DFT results

When the Ba4InMg (110) surface (P4/mmm) (12.0 Å film) is calculated with DFT-PBEsol, the E_vac − EF is 2.59 eV.
We ran DFT-r2SCAN on the Co5GaMn6 (010) surface (Cmmm) (12.0 Å film) and found that its E_vac − EF is 4.35 eV.
We ran DFT-r2SCAN on a (11-20) slab of BaLa3 (about 11 Å thick, with Ca for the outermost Ba) and found that its E_vac − EF is 2.88 eV.
When the AuZr8 (001) surface (I4/mmm) (4.2 Å film) is calculated with DFT-r2SCAN, the E_vac − EF is 3.66 eV.